Task: estimate the rev-vdW-DF2 result for the band of the Sn-H stretch of SnH3 bonded to Si (the lower in wavenumber of 2 such; one mode per cell) at the reacting site after the step SnH4(g) → SnH3* + H* (at the two atoms of one dimer (bare Si and bare Si)) on silicon (001) (clean, 2x1 reconstruction) (computational cell 2.4 nm² in area) (remark: the product may have lower forms).
Answer: harmonic frequency ω 1776 cm^-1

Task: estimate the rev-vdW-DF2 result for the band of the rock of NH2 bonded to Si (one mode per cell) at the reacting site after the step N-MoCl4* + NH3 → N-MoCl3(NH2)* + HCl (earlier: MoCl5 binds at N-H and loses Cl as HCl; one surface proton had also moved) on β-Si3N4(0001) with 6.0 NH2 and 6.0 NH per nm² (1.5 nm² cell) (remark: such values missed their lab check in r2SCAN+rVV10; the product may have lower forms; less sure, as it couples to atoms that were held).
Answer: harmonic frequency ω 845 cm^-1

Task: estimate the r2SCAN+rVV10 result for the band of the Si-O stretch of O bonded to Ru and Si (mixed with the motion of the slab's own bonds; one mode per cell) at the reacting site after the step O-H* + RuCp2 → O-Ru(C5H5)* + CpH on Q³ α-cristobalite SiO₂(101) surface (4.9 SiOH nm⁻²) (computational cell 1.6 nm² in area) (remark: such values missed their lab check in r2SCAN+rVV10; the product may have lower forms).
Answer: harmonic frequency ω 1016 cm^-1 and harmonic band position after H → D exchange 1014 cm^-1

Q: What does r2SCAN give for C on Al's site next to C on O's site in α-Al2O3 in R-3c (charge -1, C1 symmetry, local vibrational mode: the 2nd highest of 3) (remark: its lab check passed, but had no case like this)?
A: The harmonic frequency ω is 952 cm^-1 and the harmonic LVM frequency ω of the doubly ¹³C-labeled defect (both ¹²C replaced) is 928 cm^-1.

Q: What does ωB97X-D3(BJ) give for gaseous ZrOCl⁻ (singlet, anion of: chlorooxozirconium)?
A: The harmonic wave number ν̃ of vibration 1 of 3 in order of increasing energy is 155 cm^-1, the harmonic wave number ν̃ of vibration 2 of 3 in order of increasing energy is 330 cm^-1 and the harmonic wave number ν̃ of vibration 3 of 3 in order of increasing energy is 935 cm^-1.

Q: What does r2SCAN+rVV10 give for the band of the Mo-Cl stretch of Cl bonded to Mo (mixed with the Ru-O stretch of O bonded to Mo and Ru; one mode per cell) at the reacting site after the step MoO2Cl2 → MoO2Cl* + Cl* on bare Ru(0001) surface (computational cell 1.0 nm² in area) (remark: such values missed their lab check in r2SCAN+rVV10; the product may have lower forms)?
A: The harmonic frequency ω is 402 cm^-1.

Q: What does r2SCAN+rVV10 give for the band of the bend of OH bonded to Hf (one mode per cell) at the reacting site before the step O-H* + SiMe2(NMe2)2 → O-SiMe2(NMe2)* + HNMe2 on hydroxylated monoclinic HfO₂(1̄11) with terminal and bridging OH densities of 2.3 and 2.3 nm⁻² respectively (computational cell 1.3 nm² in area) (remark: such values missed their lab check in r2SCAN+rVV10)?
A: The harmonic frequency ω is 689 cm^-1.

Task: estimate the ωB97X-D3(BJ) result for gaseous BH2I⁺ (doublet, cation of: iodoborane).
Answer: harmonic wave number ν̃ of vibration 1 of 6 in order of increasing energy 498 cm^-1, harmonic wave number ν̃ of vibration 2 of 6 in order of increasing energy 547 cm^-1, harmonic wave number ν̃ of vibration 3 of 6 in order of increasing energy 882 cm^-1, harmonic wave number ν̃ of vibration 4 of 6 in order of increasing energy 1072 cm^-1, harmonic wave number ν̃ of vibration 5 of 6 in order of increasing energy 2638 cm^-1 and harmonic wave number ν̃ of vibration 6 of 6 in order of increasing energy 2795 cm^-1

Task: estimate the r2SCAN result for a complex of a germanium dopant on a gallium site and a lithium dopant on a gallium site in hexagonal GaN (charge -1, Cs symmetry, local vibrational mode: the 5th highest of 8, mainly a stretch of N-Li, in a phonon gap) (remark: its lab check passed, but had no case like this).
Answer: harmonic frequency ω 476 cm^-1, harmonic wavenumber ν̃ of the ⁶Li-labeled defect (⁶Li replacing ⁷Li) 487 cm^-1 and ν̃_harm (¹⁴N → ¹⁵N at an N 2.08 Å from the defect Li) 469 cm^-1

Task: estimate the ωB97X-D3(BJ) result for gaseous GaFCl2 (name: dichlorofluorogallium).
Answer: harmonic wave number ν̃ of vibration 1 of 6 in order of increasing energy 123 cm^-1, harmonic wave number ν̃ of vibration 2 of 6 in order of increasing energy 163 cm^-1, harmonic wave number ν̃ of vibration 3 of 6 in order of increasing energy 168 cm^-1, harmonic wave number ν̃ of vibration 4 of 6 in order of increasing energy 420 cm^-1, harmonic wave number ν̃ of vibration 5 of 6 in order of increasing energy 493 cm^-1 and harmonic wave number ν̃ of vibration 6 of 6 in order of increasing energy 716 cm^-1

Task: estimate the ωB97X-D3(BJ) result for gaseous HfS2⁺ (doublet, cation of: hafnium disulfide).
Answer: harmonic wave number ν̃ of vibration 1 of 3 in order of increasing energy 155 cm^-1, harmonic wave number ν̃ of vibration 2 of 3 in order of increasing energy 332 cm^-1 and harmonic wave number ν̃ of vibration 3 of 3 in order of increasing energy 538 cm^-1

Task: estimate the PBEsol result for the band of the umbrella of SiH3 bonded to Si (one mode per cell) at the reacting site after the step SiH2(g) + H* → SiH3* (at a surface Si atom at a step's edge; with very narrow terraces) on H-covered 4H-SiC(000-1) with bilayer steps (2.6 nm² cell) (remark: the product may have lower forms).
Answer: harmonic frequency ω 831 cm^-1

Task: estimate the r2SCAN result for interstitial H in rutile SnO2 in P42/mnm (charge +1, Cs symmetry, local vibrational mode: the 3rd highest of 3, a bend or wag of H across its bond to O).
Answer: harmonic frequency ω 868 cm^-1 and harmonic frequency ω with an O atom 0.99 Å away from the defect's H labeled as ¹⁸O instead of ¹⁶O 863 cm^-1

Q: What does rev-vdW-DF2 give for the band of the skeletal bend at Mo bonded to Cl and three O (mixed with the skeletal bend at In bonded to six O; 3 modes per cell) at the reacting site after the step O-H* + MoO2Cl2 → O-MoO2Cl* + HCl on hydroxyl-terminated bixbyite In₂O₃(111) with 3.4 bridging OH groups per square nanometer (computational cell 1.8 nm² in area) (remark: such values missed their lab check in r2SCAN+rVV10; the product may have lower forms)?
A: The intensity-weighted ⟨ν̃_harm⟩ is 327 cm^-1.

Task: estimate the rev-vdW-DF2 result for the band of the bend of SiH bonded to two Ge and Si (2 modes per cell) at the reacting site after the step GeH4(g) → GeH3* + H* (at the two atoms of one dimer (bare Si and bare Si)) on clean Si0.25Ge0.75(001)-2×1 (computational cell 2.5 nm² in area) (remark: the product may have lower forms).
Answer: intensity-weighted ⟨ν̃_harm⟩ 579 cm^-1

Q: What does PBEsol give for the band of the symmetric N-H stretch of NH2 bonded to Al and Hf (one mode per cell) at the reacting site after the step N-H* + HfCl4 → N-HfCl3* + HCl on AlN(101̄0) passivated with one NH₂ group on every outermost Al and one H atom on every outermost N (computational cell 0.9 nm² in area) (remark: the product may have lower forms)?
A: The harmonic frequency ω is 3308 cm^-1.

Q: What does r2SCAN+rVV10 give for the band of the symmetric C-H stretch of CH2 bonded to C and S (one mode per cell) at the reacting site after the step EtSH → SEt* + H* (EtSH dissociates at a bond to H) on bare Mo(110) (1.1 nm² cell) (remark: such values missed their lab check in r2SCAN+rVV10; the product may have lower forms)?
A: The harmonic frequency ω is 3043 cm^-1, the ν_anh (Morse estimate) is 2912 cm^-1 and the harmonic band position after H → D exchange is 2210 cm^-1.

Task: estimate the ωB97X-D3(BJ) result for gaseous NFCl2⁻ (doublet, in loosely held pieces, anion of: dichlorofluoroamine).
Answer: harmonic wave number ν̃ of vibration 1 of 6 in order of increasing energy 75 cm^-1, harmonic wave number ν̃ of vibration 2 of 6 in order of increasing energy 90 cm^-1, harmonic wave number ν̃ of vibration 3 of 6 in order of increasing energy 160 cm^-1, harmonic wave number ν̃ of vibration 4 of 6 in order of increasing energy 423 cm^-1, harmonic wave number ν̃ of vibration 5 of 6 in order of increasing energy 731 cm^-1 and harmonic wave number ν̃ of vibration 6 of 6 in order of increasing energy 955 cm^-1

Task: estimate the HSE06 at r2SCAN's lattice result for a complex of a germanium dopant on an yttrium site and a nitrogen dopant on an oxygen site in cubic Y₂O₃ (charge 0, C1 symmetry, local vibrational mode: the only one found about its light atoms, mainly a stretch of Ge-N) (remark: its lab check passed, but had no case like this; the defect has a further local mode, which wasn't calculated).
Answer: harmonic frequency ω 711 cm^-1

Q: What does rev-vdW-DF2 give for the band of the symmetric Si-H stretch of SiH3 bonded to Ge (2 modes per cell) at the reacting site after the step Si2H6(g) → SiH3* + SiH3* (at the two atoms of one dimer (bare Ge and bare Ge)) on Ge(001)-(2×1):H surface (termination intact outside the sites involved) (computational cell 2.6 nm² in area) (remark: the product may have lower forms)?
A: The intensity-weighted ⟨ν̃_harm⟩ is 2125 cm^-1.

Task: estimate the rev-vdW-DF2 result for the band of the symmetric C-H stretch of CH3 bonded to Si (3 modes per cell) at the reacting site after the step O-H* + SiMe3(NMe2) → O-SiMe3* + HNMe2 on hydroxylated MgO(111), with 13.1 bridging OH per nm² (computational cell 0.9 nm² in area) (remark: such values missed their lab check in r2SCAN+rVV10; the product may have lower forms).
Answer: intensity-weighted ⟨ν̃_harm⟩ 2913 cm^-1

Task: estimate the r2SCAN result for a carbon interstitial in zinc blende SiGe (an ordered alloy, charge -1, Cs symmetry, local vibrational mode: the highest of 3).
Answer: harmonic frequency ω 1029 cm^-1, vibrational wavenumber in the harmonic approximation using a cell with 64 sites and a single k point 1040 cm^-1 and harmonic frequency with ¹³C substituted for ¹²C at the defect C atom 996 cm^-1

Q: What does r2SCAN+rVV10 give for the band of the Si-Si stretch of SiH3 bonded to Si (mixed with the motion of the slab's own bonds; one mode per cell) at the reacting site after the step SiH4(g) → SiH3* + H* (at the two atoms of one dimer (bare Si and bare Si)) on clean Si0.75Ge0.25(001)-2×1 (computational cell 2.4 nm² in area) (remark: the product may have lower forms)?
A: The harmonic frequency ω is 466 cm^-1.

Q: What does PBEsol give for the band of the bend of OH bonded to Ga and In (the 3rd highest in wavenumber of 3 such; 2 modes per cell) on amorphous InGaZnO₄ surface with 6.9 OH groups per nm² (computational cell 1.2 nm² in area) (remark: such values missed their lab check in r2SCAN+rVV10; one small patch, and a learned potential made the glass)?
A: The intensity-weighted ⟨ν̃_harm⟩ is 810 cm^-1.